We ran PBEsol on a Zn_i center in InAs (indium(III) arsenide) (defect charge of +2) (remark: the host's gap nearly or wholly closes in this functional) and found that its Zn self-force constant along the softest principal axis is 2.8 eV/Å², its on-site force constant of Zn along the intermediate principal axis is 3.3 eV/Å² and its on-site spring constant k_max of zinc in the direction of greatest stiffness is 3.3 eV/Å². When the reaction As-As + HF → As-F + H-As of one molecule with one As-As bond in As2Se3 in the amorphous state (at one 2.51 Å bond picked as typical, with the attacked As bonded to 2 Se and 1 As, and the leaving As to 2 Se and 1 As at angles of 94° and 101° to the bond, before the molecule comes) is calculated with r2SCAN+rVV10 (remark: a learned potential made the glass), the Bader atomic charge Q of the attacked arsenic centre is 0.32 e and the Bader charge of the leaving arsenic is 0.37 e. When the gas-phase ion-pair formation e⁻ + FeCpMe(CO)2 → FeCp(CO)2⁺ + CH3⁻ + e⁻ is calculated with ωB97M-V//ωB97X-D3(BJ) (remark: not checked against measurements), the thermochemical reaction threshold ΔE(0 K) is 8.58 eV. When the recoil ejection of HfF from the surface of hydroxylated monoclinic HfO2(001), with 7.6 bridging OH per nm², then modified (OH replaced by F: 5.7 per nm²) (outward-normal kick to the whole HfF group incl. shared ligands, 4 Hf-O, 1 Hf-F and 1 F-Hf bonds to the surface, Hf 1.16 Å below the highest atom, 1.06 nm² cell, 0 K) is calculated with r2SCAN+rVV10 on r2SCAN geometries (remark: not checked against measurements), the unrelaxed removal energy of neutral HfF (all atoms fixed) is 21.08 eV. When the Ge_Al–Mg_Al pair in alpha-aluminium oxide (charge -1, spin 1/2, about C3 symmetry, nucleus: Al with 6 O at 1.84 to 1.99 Å, 3.5 Å from the atom with the most spin, mean of 3 alike) is calculated with r2SCAN on HSE06 geometries (remark: this charge is never the stable one; the isotropic part lacks core polarization), the isotropic ²⁷Al HFCC is 6.50 MHz and the ²⁷Al anisotropic hyperfine constant b (A∥ = a + 2b) is 0.56 MHz. We ran DLPNO-CCSD(T)/CBS//B3LYP-D4 plus ωB97M-V/SMD solvation on the aqueous Al(OH)2(H2O)-PH2 + HCl reaction (Al–P cleavage, AlP cluster model) (via initial addition of the incoming ligand to the metal, 1 M etchant as a preformed complex, 3 added explicit waters) (remark: this method missed its lab check; includes the metal's uptake of water; the metal may hold too few waters) and found that its reactant-complex free energy at 25 °C, referenced to the free reactants is -29.5 kJ mol⁻¹, its ΔG‡(TS1) vs. separated reactants (Al–Cl formation, 25 °C) is -6.1 kJ mol⁻¹, its G_rel of the 1st intermediate (intact bond, new metal-bound group other than H2O, T = 25 °C, referenced to separated reactants) is -35.0 kJ mol⁻¹, its ΔG of TS2 vs. separated reactants (H transfer, 25 °C) is 13.0 kJ mol⁻¹, its Gibbs free energy of the second intermediate (bond intact, new non-water ligand on the metal) relative to the separated reactants at 25 °C is -74.4 kJ mol⁻¹ and its ΔG(separated reactants → product complex) at 25 °C is -105.5 kJ mol⁻¹. When a free-standing ZrO2 slab (parent phase: polar orthorhombic Pca21, orientation: (111), cation layers: 6) (1 Si_Zr per 1×2 surface cell (92 Å²) in cation layer 1 from the P− surface, 2 × (OH⁻ on P+, H⁺ on P−) adsorbed per cell, polar axis ∥ [001]) is calculated with PBEsol on r2SCAN+rVV10 geometries (remark: not checked against measurements), the solution energy with α-cristobalite consumed and monoclinic ZrO2 released is 0.692 eV per Si. When Pca2₁ HfO2 with Sc on 6.25% and V on 6.25% of the cation sites (zero stress, one Hf28Sc2V2O64 special quasirandom structure (SQS)) is calculated with PBEsol (remark: not checked against measurements), the mean optical dielectric constant is 5.44. When the reaction SiBr2* → SiBr* + Br* on Sc/Si-terminated ScSi(010) (axes c < a < b) is calculated with optB88-vdW//rev-vdW-DF2 (remark: not checked against measurements; an adsorbate has partly split), the reaction energy relative to isolated adsorbed species, without coadsorbate interactions is -1.33 eV. We ran rev-vdW-DF2 on Al(Me-amd) adsorbed on Al-terminated NiAl(100) (Me-amd: N,N'-dimethylacetamidinate) (remark: this method missed its lab check) and found that its ΔE_form (ref. Al(s), CH4(g), NH3(g), H2(g)) is 1.46 eV. When the Al_Si–Si_Hf pair in zircon-type hafnium orthosilicate (charge 0, spin 1/2, about C1 symmetry, nucleus: Al with 4 O at 1.73 to 1.87 Å, part of the defect, 1.87 Å from the atom with the most spin) is calculated with PBEsol on HSE06 geometries (remark: a lower, rearranged state exists; the isotropic part lacks core polarization), the isotropic ²⁷Al HFCC is -10.0 MHz and the ²⁷Al anisotropic hyperfine constant b (A∥ = a + 2b) is 0.80 MHz. When the gas-phase protolysis TaH3Cp2 + N2H4 → TaH3(NH2NH)Cp + CpH is calculated with ωB97M-V//ωB97X-D3(BJ) (remark: this method missed its lab check on transition metals' reaction enthalpies), the Δ_rH(298 K) is 86.4 kJ mol⁻¹, the ΔG_rxn (100 °C, 1 bar) is 77.0 kJ mol⁻¹, the ΔG_rxn (200 °C, 1 bar) is 74.2 kJ mol⁻¹, the ΔG_rxn (300 °C, 1 bar) is 71.2 kJ mol⁻¹ and the ΔG_rxn (400 °C, 1 bar) is 68.2 kJ mol⁻¹.